Task: estimate the DD-r2SCAN result for the boron–bismuth complex (B_{Ge}–Bi_{Ge}) in α-germanium (minimum-energy configuration at every charge state).
Answer: lowest principal value of the elastic dipole (positive if it expands the crystal) (charge 0) -3.2 eV, middle principal value of the elastic dipole (positive if it expands the crystal) (charge 0) -3.2 eV and highest principal value of the elastic dipole (positive if it expands the crystal) (charge 0) -1.1 eV